Task: estimate the r2SCAN+rVV10 on rev-vdW-DF2 geometries result for an ordered monolayer of the thiol C6H5F9S (R-SH → RS* + ½ H2, R = 1H,1H,2H,2H-perfluorohexyl) on Al(111) (clean surface) (2.42 molecules per square nanometre, with 1 in the computational cell) (remark: not checked against measurements).
Answer: work function of the bare surface 4.16 eV

Q: What does rev-vdW-DF2 give for an ordered monolayer of the phosphonic acid C6H6F9O3P (R-PO(OH)2 → RPO3H* + ½ H2, R = 1H,1H,2H,2H-perfluorohexyl) on bare Ir(111) (3.14 molecules per nm², 2 per cell) (remark: not checked against measurements)?
A: The work function of the bare surface is 5.79 eV.